Relaxed structures from a DFT study of these cases:
- an inhibitor layer of CF3C2H4SH (bound by CF3C2H4SH + OH* → C3H4SF3* + H2O) on amorphous HfO2 with 6.7 OH per nm²
- a full inhibitor layer of CF3C2H4SH (bound by CF3C2H4SH + OH* → C3H4SF3* + H2O) on amorphous HfO2 with 6.7 OH per nm²

They can include metastable forms and reference structures, such as a clean host or a free molecule. Learned potentials proposed many of the starting structures, and made any amorphous part.

A slab (C9F9H23Hf28O60S3), relaxed in r2SCAN+rVV10 with the first 49 atoms held:
132
Lattice="11.0452 0 0 -0.3012 10.8186 0 0 0 32.5" pbc="T T F"
H 3.936 6.808 6
O 4.147 7.473 6.655
H 0.503 1.544 7.021
H 2.618 3.776 7.005
O 1.034 0.885 7.479
O 1.971 3.436 7.627
H 6.892 8.544 7.691
O 1.544 9.102 7.869
O 9.528 8.735 8.066
Hf 3.057 7.979 8.209
H 4.377 10.627 8.22
O 2.018 6.307 8.3
O 4.565 9.685 8.312
O 6.901 8.257 8.61
Hf -0.088 9.996 8.559
O 10.165 4.413 8.75
Hf 2.333 1.742 8.914
O 4.261 1.958 8.916
Hf 1.026 4.792 8.981
H 6.879 6.044 8.958
O 9.872 0.572 9.287
O 6.962 5.309 9.578
O 7.571 2.533 9.751
Hf 8.725 8.243 9.782
O 1.72 0.124 9.932
Hf 5.617 9.168 10.042
O 1.548 3.061 10.13
Hf 8.717 4.309 10.109
O 3.958 7.954 10.117
Hf 5.618 2.347 10.356
O 9.403 6.454 10.389
O 10.53 9.066 10.431
O 5.564 0.263 10.567
Hf 8.797 1.012 10.78
O 7.66 9.826 10.836
O 0.983 5.385 10.872
O 5.046 4.194 10.951
O 6.887 7.56 10.973
O 9.74 2.813 11.216
Hf 6.206 5.764 11.69
O 1.466 8.172 11.661
Hf 0.733 10.249 11.7
Hf -0.152 6.857 11.828
Hf 0.517 3.438 11.92
O 7.726 4.499 11.956
O 4.279 2.079 12.061
O 6.846 1.814 12.203
Hf 3.387 7.977 12.179
O 5.192 9.052 12.168
O 9.971 0.189 12.257
O 1.008 1.498 12.356
O 4.178 6.151 12.357
O 10.275 5.033 12.605
O 2.802 10.188 12.59
Hf 5.131 0.317 12.681
Hf 7.375 8.713 12.739
Hf 4.022 3.963 12.804
O 9.393 8.117 12.798
O 2.039 4.135 13.185
O 6.816 6.868 13.402
O 6.662 10.449 13.543
Hf 7.384 3.184 13.592
O 5.775 4.386 13.616
O 0.426 9.892 13.708
O 0.395 6.848 13.904
Hf 10.777 1.073 13.99
O -0.025 3.143 14.244
O 8.839 1.797 14.278
O 3.043 8.073 14.263
O 3.781 2.762 14.526
O 4.422 0.149 14.647
Hf 10.279 5.12 14.586
Hf 10.13 8.606 14.741
Hf 2.224 10.083 14.733
O 8.275 4.738 14.825
O 7.892 8.699 14.92
O 6.466 1.928 15.05
O 1.572 1.16 15.058
Hf 1.926 3.315 15.148
Hf 7.882 0.259 15.156
H 4.896 7.527 15.216
Hf 7.496 6.658 15.274
O 9.573 10.532 15.331
O 3.305 5.213 15.409
Hf 1.898 6.819 15.404
O 9.517 6.826 15.605
O 0.825 5.037 15.84
O 0.912 8.594 15.824
O 5.478 7.08 15.856
Hf 4.617 1.711 15.993
H 6.304 3.576 16.561
O 5.368 3.585 16.789
O 2.879 2.685 16.938
Hf 4.507 5.5 16.939
H 8.051 3.819 17.197
O 3.008 7.093 17.165
S 3.072 10.432 17.23
F 10.372 2.936 17.256
H 1.132 0.45 17.42
S 6.749 0.485 17.422
H 3.149 8 17.486
H 3.012 3.292 17.698
H 9.922 5.473 17.736
H 5.672 9.04 17.67
S 7.065 5.954 17.758
C 1.841 0.04 18.139
C 8.041 4.444 18.093
H 0.874 8.812 18.105
C 6.292 9.696 18.281
H 7.29 9.263 18.366
F 9.762 10.225 18.447
C 10.34 3.546 18.48
C 9.481 4.783 18.46
O 3.607 4.778 18.551
F 0.571 3.826 18.801
C 0.977 9.622 18.828
H 2.087 0.823 18.857
H 7.546 3.895 18.893
H 2.967 5.247 19.089
F 9.899 2.623 19.346
H 9.542 5.25 19.445
C 10.654 9.865 19.401
F 4.57 7.796 19.596
H 1.622 9.288 19.644
H 4.72 10.428 19.561
C 5.67 9.899 19.654
F 10.16 8.751 19.985
F 10.943 0.018 20.332
C 5.385 8.593 20.343
H 6.328 10.48 20.303
F 6.496 7.884 20.593
F 4.755 8.782 21.517
